Crystal, Space group, Method, Remark, ω_max(Γ) [cm^-1]
PbVO2H, P4/mmm, DFT-HSE06, not the ground state; without LO-TO splitting, 1282